Calculated properties

When Cu2Al2TeSe3 (C2) is calculated with HSE06 hybrid DFT, the computed least direct gap is 2.12 eV and the computed band gap with spin-orbit coupling is 2.03 eV.